Simulation summary

| Formula | Case | Method | Remark | Result |
|---|---|---|---|---|
| aqueous [Cu(C2H4NO2)(OH)]⁻ | linear, singlet, ligand bound by 1 amine N; ligand, in any protonation state: glycinate | B3LYP-D4/C-PCM with no outer waters | - | bond length r(O-H) at the H bearing the most positive charge 0.968 Å; ZPVE 214.3 kJ/mol; CN_Cu 2 |
| [Hf(HPO4)(OH)3(H2O)2]⁻(aq) | distorted octahedral, singlet, ligand bound by 1 phosphoryl O, protonated at phosphoryl O; ligand, in any protonation state: phosphate | B3LYP-D4/C-PCM with no outer waters | - | bond length r(O-H) at the H bearing the most positive charge 0.969 Å; ZPVE 296.0 kJ/mol; CN_Hf 6 |
| [Sb(C3H2O4)(OH)2(H2O)]⁻(aq) | seesaw, singlet, ligand bound by 1 carboxyl O; ligand, in any protonation state: malonate | B3LYP-D4/C-PCM with no outer waters | - | bond length r(O-H) at the H bearing the most positive charge 0.970 Å; ZPVE 271.0 kJ/mol; CN_Sb 4 |
| aqueous [RuO(O2)(OH)3]⁻ | trigonal bipyramidal, triplet, ligand bound by 1 O; ligand, in any protonation state: peroxide | B3LYP-D4/C-PCM with no outer waters | a ligand is largely a radical, so the oxidation state is only formal | bond length r(O-H) at the H bearing the most positive charge 0.976 Å; ZPVE 130.7 kJ/mol; CN_Ru 5 |
| aqueous [Bi(CH3N5)(OH)(H2O)5]²⁺ ion | distorted pentagonal bipyramidal, singlet, ligand bound by 1 ring N, protonated at ring N; ligand, in any protonation state: 5-aminotetrazolate | B3LYP-D4/C-PCM with no outer waters | - | bond length r(O-H) at the H bearing the most positive charge 0.973 Å; ZPVE 521.6 kJ/mol; CN_Bi 7 |
| [Al(OH)4]⁻(aq) | singlet with a tetrahedral ligand arrangement | B3LYP-D4/C-PCM with no outer waters | - | bond length r(O-H) at the H bearing the most positive charge 0.967 Å; ZPVE 135.2 kJ/mol; ν_sym(Al–ligand) in the harmonic approximation 596 1/cm; CN_Al 4 |
| aqueous [Cu(CO3)(H2O)4] | distorted octahedral, doublet, ligand bound by 2 O; ligand, in any protonation state: carbonate | B3LYP-D4/C-PCM with no outer waters | - | bond length r(O-H) at the H bearing the most positive charge 0.972 Å; ZPVE 293.9 kJ/mol; CN_Cu 6 |
| [Ru(C3H4N2)(OH)(H2O)4]+ (solvent: water) | octahedral, singlet, ligand bound by 1 ring N, protonated at ring N; ligand, in any protonation state: imidazole | B3LYP-D4/C-PCM with no outer waters | - | bond length r(O-H) at the H bearing the most positive charge 0.971 Å; ZPVE 488.7 kJ/mol; CN_Ru 6 |
| [Zr(C2H4NO2)2(OH)2(H2O)] in aqueous solution | capped octahedral, singlet, ligand bound by 2 amine N and 2 carboxyl O; ligand, in any protonation state: glycinate | B3LYP-D4/C-PCM with no outer waters | - | bond length r(O-H) at the H bearing the most positive charge 0.971 Å; ZPVE 500.5 kJ/mol; CN_Zr 7 |
| aqueous [Sb(C2O4)(OH)(H2O)] | distorted seesaw, singlet, ligand bound by 2 carboxyl O; ligand, in any protonation state: oxalate | B3LYP-D4/C-PCM with no outer waters | - | bond length r(O-H) at the H bearing the most positive charge 0.973 Å; ZPVE 166.6 kJ/mol; CN_Sb 4 |
| [B(H2PO4)(OH)2] in aqueous solution | trigonal planar, singlet, ligand bound by 1 phosphoryl O, protonated at phosphoryl O ×2; ligand, in any protonation state: phosphate | B3LYP-D4/C-PCM with no outer waters | - | bond length r(O-H) at the H bearing the most positive charge 0.975 Å; ZPVE 190.2 kJ/mol; CN_B 3 |
| aqueous [CoF4(OH)(H2O)]²⁻ | octahedral, singlet | B3LYP-D4/C-PCM with no outer waters | - | bond length r(O-H) at the H bearing the most positive charge 0.973 Å; ZPVE 121.0 kJ/mol; CN_Co 6 |